r2SCAN+rVV10 gives K3BAs2 (C2/c) a calculated Kane energy at the minimum direct band gap of 0.00 eV.
r²SCAN predicts that Hg3GeF6 (R-3) has a calculated Kane energy at the minimum direct band gap of 3.27 eV.
r2SCAN+rVV10 predicts that zinc oxide (ZnO) has a calculated Kane energy at the minimum direct band gap of 3.15 eV.
r2SCAN+D4 predicts that Ge2Sb2Te5 (Cm) has a calculated Kane energy at the minimum direct band gap of 1.36 eV and a calculated optical absorption edge minus bandgap of 0.15 eV.
r²SCAN gives Sn3F8 (C2/m) a calculated Kane energy at the minimum direct band gap of 0.00 eV.
r²SCAN gives CaIn2P2 (P63/mmc) (gap: HSE06, wavelength: 589, thickness: 500) a calculated Kane energy at the minimum direct band gap of 3.65 eV.
r²SCAN gives BaCuInS3 (Cmcm) a calculated Kane energy at the minimum direct band gap of 0.24 eV.
r²SCAN gives Rb2GeBr6 (Fm-3m) a calculated Kane energy at the minimum direct band gap of 0.00 eV.
r2SCAN+rVV10 predicts that actinium chloride (AcCl3) (P63/m) (gap: HSE06, wavelength: 589, thickness: 500) has a calculated Kane energy at the minimum direct band gap of 0.00 eV.
r2SCAN+rVV10 predicts that ordered In0.5Al0.5Sb (R3m) has a calculated Kane energy at the minimum direct band gap of 10.05 eV and a calculated optical absorption edge minus bandgap of 0.16 eV.
r2SCAN+rVV10 gives K2ZnGeS4 (P42/nnm) a calculated Kane energy at the minimum direct band gap of 0.00 eV.
r2SCAN+rVV10 predicts that Nb2S2IBr (Imm2) has a calculated Kane energy at the minimum direct band gap of 0.11 eV.
r2SCAN+rVV10 gives orthorhombic silicon disulfide a calculated Kane energy at the minimum direct band gap of 0.02 eV.
r²SCAN gives CuAuS (Fd-3m) a calculated Kane energy at the minimum direct band gap of 3.78 eV.
r²SCAN predicts that Hg6Sb2OF12 (P1) has a calculated Kane energy at the minimum direct band gap of 0.03 eV.
r²SCAN predicts that LiIn2SbS2 (I-4m2) (gap: HSE06, wavelength: 589, thickness: 500) has a calculated Kane energy at the minimum direct band gap of 2.32 eV.